Simulation summary

SrSc4Zn5, film with its surfaces parallel to the (110) planes, about 7 Å thick (on the ordered crystal's own axes), with Ba for the outermost Sr
functional: PBEsol
density of states within about 0.2 eV of the Fermi level: 0.900 states/eV per atom

CaCuZnAl (R3m), (11-20) surface, 8.5 Å film
functional: PBEsol
density of states within about 0.2 eV of the Fermi level: 0.506 states/eV per atom

Sr2CaMg3 (1 1 0) (P4/mmm), 11.5 Å film
functional: HSEsol
density of states within about 0.2 eV of the Fermi level: 0.776 states/eV per atom

YC (0 1 0) (C2/m), 3.5 Å film
functional: PBEsol
density of states within about 0.2 eV of the Fermi level: 0.828 states/eV per atom

Ir5Pt (1 0 1) (P4/mmm), 10.6 Å film
functional: HISS
density of states within about 0.2 eV of the Fermi level: 0.705 states/eV per atom

Sc2TiZn3 (P4/mmm), (110) surface, 4.6 Å film
functional: PBEsol
density of states within about 0.2 eV of the Fermi level: 1.387 states/eV per atom

Sb3Te2 (10-11) (R-3m), 10.9 Å film
functional: HSE06
density of states within about 0.2 eV of the Fermi level: 0.198 states/eV per atom

BaMg3 (1 1 0) (Fm-3m), 16.5 Å film
functional: vdW-DF-cx
density of states within about 0.2 eV of the Fermi level: 0.726 states/eV per atom